Crystal  Symmetry  Case  Theory  Remark  Result
AgAl3  C2/c  -  EAM (force field)  -  volume 16.7 Å³ per atom
TlSnGaF<sub>6</sub>  P3  -  r²SCAN  -  lowest optical phonon at the zone centre (negative if imaginary) -34.67 cm⁻¹; mean electronic relative permittivity 2.821; long-wavelength refractive index (mean over directions) 1.680; birefringence (extraordinary less ordinary index) -0.072
K<sub>2</sub>HfTeO<sub>6</sub>  Fm-3m  uniaxial strain ∥ [001]: -1.2%  r²SCAN  -  static permittivity 15.6
YScIn<sub>2</sub>N<sub>4</sub>  I-4m2  ε<sub>biax</sub> = +1.5% in the (001) plane  PBEsol on HSE06 bands+SOC  -  electron mobility at 300 K (mean over directions) 432.9 cm²/(V s); electron mobility at 300 K (in the strained plane, on average) 353.1 cm²/(V s); electron mobility at 300 K (normal to the strained plane) 592.3 cm²/(V s); hole mobility at 300 K (in the strained plane, on average) 24.64 cm²/(V s); hole mobility at 300 K (normal to the strained plane) 77.52 cm²/(V s)
Pd<sub>7</sub>In  I4/mmm  -  AM05  -  density of states within about 0.2 eV of the Fermi level 1.266 states/eV per atom
Ba<sub>2</sub>ZrSnO<sub>6</sub>  Fm-3m  at p = 6 GPa  GGA-PBEsol  without LO-TO splitting  top optical phonon 811 cm⁻¹
YAgO<sub>2</sub>  P6<sub>3</sub>/mmc  at p = 16 GPa  GGA-PBEsol  -  volume 14.4 Å³ per atom
LiCuInAlTe<sub>4</sub>  I-4  uniaxial strain ∥ [110]: +1%  AM05  -  calculated band gap 1.15 eV